With PBE, we obtain for WMo intermetallic [No. 65] (remark: without LO-TO splitting) a top optical phonon of 242 cm-1.

With PBE, we obtain for B2 MgAu [No. 221] (ε_[001] = +3.6%, uniaxial) a lowest optical phonon at the zone centre (negative if imaginary) of 184.5 cm⁻¹.